Computed values

DFT-HSE06 gives TiGeO₄ (I4₁/amd) (on the lattice of ZrGeO4) a calculated Eg^dir of 3.997 eV and a hole effective mass mh* harmonically averaged over directions of 2.489 m_0.
mBJ gives ScGeIO₆ (P312) (on the lattice of ScPbIO6) a calculated Eg^dir of 3.170 eV.
DFT-PBEsol predicts that Ga₇P₅As₂ (I4̄m2) has a calculated Eg^dir of 1.275 eV.
B1WC gives TeAsCl (C2/m) a calculated Eg^dir of 1.690 eV.
HISS gives C₈H₁₀N₂ (P2₁/c) (at 8 GPa) a calculated Eg^dir of 7.452 eV and a hole effective mass mh* harmonically averaged over directions of 1.116 m_0.
DFT-PBEsol gives ramsdellite-type TiO₂ (-1.5% uniaxial strain along [010]) a calculated Eg^dir of 2.737 eV. As measured, unstrained TiO2 (anatase, I41/amd) has a smallest direct gap of 3.5 eV.
TASK predicts that HfZr₂TiO₈ (I4/mmm) has a calculated Eg^dir of 2.492 eV.
r2SCAN+rVV10 predicts that InSbS₂ (R3m) (+1.5% biaxial strain in the (0001) plane, other dimensions held) has a calculated Eg^dir of 0.803 eV.
rVV10 predicts that C₃H₃N₃S₃ (P1̄) has a calculated Eg^dir of 1.889 eV.
DFT-PBEsol predicts that MgCdC2N4 (R-3m) has a calculated Eg^dir of 3.062 eV.
DFT (LDA) predicts that WMo₂S₂Se₄ (Cm) (-3.6% biaxial strain in the (001) plane) has a calculated Eg^dir of 1.273 eV.
HSE12 gives CsRbK₄Br₆ (C2/m) a calculated Eg^dir of 5.798 eV.
HSE06@PBE gives MgZnSSe (R3m) (+2% biaxial strain in the (10-10) plane) a calculated Eg^dir of 2.740 eV.
RS-DDH gives Cs2MgI4 (P21/m) a calculated Eg^dir of 5.748 eV.
DFT-HSE06 gives Cs₂K₂ZrSe₄ (C222) a calculated Eg^dir of 3.211 eV.
rVV10 predicts that C₂₀H₁₄P₂O₂ (P1̄) has a calculated Eg^dir of 1.432 eV.